With HSE06, we obtain for SrMnRhAs2 (F222, orthorhombic) (remark: doubtful: it relaxed to a cell whose proportions differ from the given one's by over 8%) a calculated VBM–CBM gap of 0.0 eV. With PBEsol, we obtain for CsHPo (Amm2, orthorhombic) a calculated VBM–CBM gap of 0.0 eV. With HSE06, we obtain for MgSi (Pnma, orthorhombic) a calculated VBM–CBM gap of 0.0 eV. With MVS, we obtain for WMo2 (P-1, triclinic) ((010) biaxial strain, ε = -1.5%) a calculated VBM–CBM gap of 0.0 eV.